Calculated properties

Formula	Space group	System	Method	Remark	Result	lab value
NOClF4	No. 108	at 4.5 GPa	rVV10	-	volume 12 Å³/atom	-
ThCr2Si2-type Co2SrSi2	No. 139	-1% biaxial strain in the (001) plane	PBEsol+DMFT	-	largest lasting moment of a d shell in the paramagnet 0.073 μB; largest instantaneous moment of a d shell 1.347 μB; mass enhancement of the quasiparticles 1.184	-
Cu3Au-type Ni3Pt	-	+1.5% biaxial strain in the (001) plane, other dimensions held	DFT-LDA	-	net magnetic moment 0.6 μB/atom	unstrained Ni3Pt (Cu3Au type, Pm-3m): saturation moment per atom = 0.415 μB (0 K, ordered state)
ilmenite-type manganese metastannate	No. 148	-	HSE06 hybrid DFT	not the ground state; without LO-TO splitting	highest zone-center phonon frequency 631 cm-1	-
Zn2SnGeP4	I-4	-	r2SCAN meta-GGA	-	lowest optical phonon at the zone centre (negative if imaginary) 93.17 cm⁻¹; mean electronic relative permittivity 10.57; long-wavelength refractive index (mean over directions) 3.251	-
Pt3AgYb4Sb4	No. 215	-	optB86b-vdW	doubtful: it includes the strain energy of another functional's geometry	formation energy -0.9 eV/atom	-
TlCs4Br5	No. 79	-	DFT (PBEsol)	-	static dielectric constant 8	-
Pb5SiC2	No. 160	-	BLYP	-	volume 31 Å³/atom	-